DFT results

- fluorinated monoclinic HfO$_{2}$(001) surface with 7.6 bridging F atoms per nm², Hf atom (bonded to 3 N and 5 C, and to O and F of the surface) of intact adsorbed HfCp(NMe2)3, coverage = 0.95/nm2: r2SCAN on r2SCAN+rVV10 geometries (remark: one of several forms of this termination; the surface is metastable, as it has a lower form) ground-state partial charge on Hf from Bader analysis 2.39 e, atoms-in-molecules (AIM) charge on Hf with the core vacancy present and its charge counted 2.33 e, number of electrons gained by the adsorbate on core-hole formation from Bader analysis, which overestimates the charge transfer 0.23